Computed values

triclinic C10H11N3O2 (P-1) was studied in r²SCAN+SOC, where its valence spin splitting equals 0.00 meV, its valence spin splitting coefficient α equals 0.00 eV Å, its conduction spin splitting equals 0.00 meV and its conduction spin splitting coefficient α equals 0.00 eV Å. Within r²SCAN+SOC, tetragonal Fr2PbF4 (I4/mmm) is found to have a valence spin splitting of 0.00 meV, a valence spin splitting coefficient α of 0.00 eV Å, a conduction spin splitting of 0.00 meV and a conduction spin splitting coefficient α of 0.00 eV Å. monoclinic BaHfGe2O7 (C2) was studied in r²SCAN+SOC, where its valence spin splitting equals 0.00 meV and its conduction spin splitting equals 0.00 meV. C6H14F2MoN2O4 (C2/c) was studied in r²SCAN+SOC, where its valence spin splitting equals 0.00 meV, its valence spin splitting coefficient α equals 0.00 eV Å, its conduction spin splitting equals 0.00 meV and its conduction spin splitting coefficient α equals 0.00 eV Å. Within r²SCAN+SOC, BaLaAuTe3 (P21/m) is found to have a valence spin splitting of 0.00 meV, a valence spin splitting coefficient α of 0.00 eV Å, a conduction spin splitting of 0.00 meV and a conduction spin splitting coefficient α of 0.00 eV Å. Within r²SCAN+SOC, monoclinic In2SbP (Cm) is found to have a valence spin splitting of 0.00 meV, a valence spin splitting coefficient α of 0.62 eV Å, a conduction spin splitting of 0.00 meV and a conduction spin splitting coefficient α of 0.78 eV Å. C16H12BrN3S (P-1) was studied in r²SCAN+SOC, where its valence spin splitting equals 0.00 meV, its valence spin splitting coefficient α equals 0.00 eV Å, its conduction spin splitting equals 0.00 meV and its conduction spin splitting coefficient α equals 0.00 eV Å. Within r²SCAN+SOC, orthorhombic SrLu2O4 (Cmcm) is found to have a valence spin splitting of 0.00 meV, a valence spin splitting coefficient α of 0.00 eV Å, a conduction spin splitting of 0.00 meV and a conduction spin splitting coefficient α of 0.00 eV Å. Within r²SCAN+SOC, MgIn2HfO6 (R3) is found to have a valence spin splitting of 13 meV and a conduction spin splitting of 0.00 meV. Within r²SCAN+SOC, triclinic C10H9ClO2 (P-1) is found to have a valence spin splitting of 0.00 meV, a valence spin splitting coefficient α of 0.00 eV Å, a conduction spin splitting of 0.00 meV and a conduction spin splitting coefficient α of 0.00 eV Å. Within r²SCAN+SOC, monoclinic NaAg2YF6 (C2/m) is found to have a valence spin splitting of 0.00 meV, a valence spin splitting coefficient α of 0.00 eV Å, a conduction spin splitting of 0.00 meV and a conduction spin splitting coefficient α of 0.00 eV Å. triclinic C11H11N3S2 (P-1) was studied in r²SCAN+SOC, where its valence spin splitting equals 0.00 meV, its valence spin splitting coefficient α equals 0.00 eV Å, its conduction spin splitting equals 0.00 meV and its conduction spin splitting coefficient α equals 0.00 eV Å. monoclinic Na3HgAs (P2_1/m) was studied in r²SCAN+SOC, where its valence spin splitting equals 0.00 meV, its valence spin splitting coefficient α equals 0.00 eV Å, its conduction spin splitting equals 0.00 meV and its conduction spin splitting coefficient α equals 0.00 eV Å. Within r²SCAN+SOC, triclinic C11H20PPd (P-1) is found to have a valence spin splitting of 0.00 meV, a valence spin splitting coefficient α of 0.00 eV Å, a conduction spin splitting of 0.00 meV and a conduction spin splitting coefficient α of 0.00 eV Å. Within r²SCAN+SOC, triclinic La3Y13O24 (P1) is found to have a valence spin splitting of 21 meV and a conduction spin splitting of 0.00 meV. Within r²SCAN+SOC, monoclinic K3In2RhO6 (C2/m) is found to have a valence spin splitting of 0.00 meV, a valence spin splitting coefficient α of 0.00 eV Å, a conduction spin splitting of 0.00 meV and a conduction spin splitting coefficient α of 0.00 eV Å. Within r²SCAN+SOC, triclinic Cs3H2I3 (P-1) is found to have a valence spin splitting of 0.00 meV, a valence spin splitting coefficient α of 0.00 eV Å, a conduction spin splitting of 0.00 meV and a conduction spin splitting coefficient α of 0.00 eV Å. Within r²SCAN+SOC, orthorhombic C13H8N2O5 (Fdd2) is found to have a valence spin splitting of 0.00 meV and a conduction spin splitting of 0.00 meV. triclinic C13H9FO3 (P-1) was studied in r²SCAN+SOC, where its valence spin splitting equals 0.00 meV, its valence spin splitting coefficient α equals 0.00 eV Å, its conduction spin splitting equals 0.00 meV and its conduction spin splitting coefficient α equals 0.00 eV Å. monoclinic C14H18Cl2N2S2 (P2_1/c) was studied in r²SCAN+SOC, where its valence spin splitting equals 0.00 meV, its valence spin splitting coefficient α equals 0.00 eV Å, its conduction spin splitting equals 0.00 meV and its conduction spin splitting coefficient α equals 0.00 eV Å. Within r²SCAN+SOC, orthorhombic K4Br3Cl (Cmmm) is found to have a valence spin splitting of 0.00 meV, a valence spin splitting coefficient α of 0.00 eV Å, a conduction spin splitting of 0.00 meV and a conduction spin splitting coefficient α of 0.00 eV Å. Within r²SCAN+SOC, orthorhombic BaBeS2 (Ama2) is found to have a valence spin splitting of 0.00 meV and a conduction spin splitting of 1 meV. C10H22N4S2 (P21/c) was studied in r²SCAN+SOC, where its valence spin splitting equals 0.00 meV, its valence spin splitting coefficient α equals 0.00 eV Å, its conduction spin splitting equals 0.00 meV and its conduction spin splitting coefficient α equals 0.00 eV Å. Within r²SCAN+SOC, monoclinic BaAs (C2/m) is found to have a valence spin splitting of 0.00 meV, a valence spin splitting coefficient α of 0.00 eV Å, a conduction spin splitting of 0.00 meV and a conduction spin splitting coefficient α of 0.00 eV Å. tetragonal Ag5(AsO4)Se (P4/nmm) was studied in r²SCAN+SOC, where its valence spin splitting equals 0.00 meV, its valence spin splitting coefficient α equals 0.00 eV Å, its conduction spin splitting equals 0.00 meV and its conduction spin splitting coefficient α equals 0.00 eV Å. Within r²SCAN+SOC, monoclinic Sr2MgSi2O7 (P2_1/c) is found to have a valence spin splitting of 0.00 meV, a valence spin splitting coefficient α of 0.00 eV Å, a conduction spin splitting of 0.00 meV and a conduction spin splitting coefficient α of 0.00 eV Å. triclinic AlSO2Cl3 (P-1) was studied in r²SCAN+SOC, where its valence spin splitting equals 0.00 meV, its valence spin splitting coefficient α equals 0.00 eV Å, its conduction spin splitting equals 0.00 meV and its conduction spin splitting coefficient α equals 0.00 eV Å. Within r²SCAN+SOC, rhombohedral RbBiS2 (R3m) is found to have a valence spin splitting of 14 meV and a conduction spin splitting of 0.00 meV. tetragonal Sr3PbTe4 (P4/mmm) was studied in r²SCAN+SOC, where its valence spin splitting equals 0.00 meV, its valence spin splitting coefficient α equals 0.00 eV Å, its conduction spin splitting equals 0.00 meV and its conduction spin splitting coefficient α equals 0.00 eV Å. trigonal CdVSbO6 (P-31c) was studied in r²SCAN+SOC, where its valence spin splitting equals 0.00 meV, its valence spin splitting coefficient α equals 0.00 eV Å, its conduction spin splitting equals 0.00 meV and its conduction spin splitting coefficient α equals 0.00 eV Å. Within r²SCAN+SOC, triclinic C12H12ClNO3 (P-1) is found to have a valence spin splitting of 0.00 meV, a valence spin splitting coefficient α of 0.00 eV Å, a conduction spin splitting of 0.00 meV and a conduction spin splitting coefficient α of 0.00 eV Å. Within r²SCAN+SOC, monoclinic Ba3Pb(SO4)4 (Pm) is found to have a valence spin splitting of 0.00 meV, a conduction spin splitting of 37 meV and a conduction spin splitting coefficient α of 0.19 eV Å.